{"compound": "Zr3CBi(150) surface", "space_group": "Cmcm", "method": "r²SCAN+rVV10", "surface energy per unit area [J/m2]": 1.67}
{"compound": "RuMnAs", "space_group": "P-62m", "method": "r2SCAN meta-GGA", "formation energy per atom [eV atom⁻¹]": -0.39}
{"compound": "ordered ZnTe0.2S0.8", "space_group": "I-4m2", "method": "r²SCAN+rVV10", "hydrogenic donor ionization energy E_D [meV]": 32.7, "donor Bohr radius [Å]": 24.2, "ε_static (point-charge screening)": 9.0}
{"compound": "AgInW2O8", "space_group": "P2/c", "method": "r2SCAN meta-GGA", "electronic part of the relative permittivity at the r²SCAN level": 5.00}
{"compound": "MnFe4In", "space_group": "P-1", "method": "r2SCAN meta-GGA", "formation energy per atom [eV atom⁻¹]": 0.09}
{"compound": "In8AuCu7Te16", "space_group": "I-4", "method": "HSEsol", "mass per unit volume [g/cm^3]": 6.28, "signed distance to the hull of all other phases (positive above) [meV atom⁻¹]": 0}
{"compound": "Nb2CAs MAX phase(10-10) surface", "method": "r2SCAN meta-GGA", "E_ad (intact H2O, r2SCAN) [eV]": -0.91}
{"compound": "W3TeO12", "space_group": "P1", "method": "DD-r²SCANH with spin-orbit coupling", "calculated band gap [eV]": 3.90}